Computed values

Q: What does HSE06 give for orthorhombic ordered Cs0.5K0.5AcCl4 (Imma, no. 74)?
A: The average distance d_avg from Cs to the 8 nearest atoms is 3.437 Å.